Simulation summary

1. AgVTeO6 (space group P-31c): r2SCAN+U volume 12.6 Å^3/atom
2. Fe7Al12 (space group P-1), (100) surface: DFT-r2SCAN E_vac − EF 4.17 eV
3. Cs3AuGe4 (space group Pmmn): DFT-r2SCAN magnetic moment per atom 0.00 μB/atom
4. rock-salt scandium phosphide (space group Fm-3m): DFT-r2SCAN modulus of rigidity (G) 70 GPa, Young's modulus (Y) 171 GPa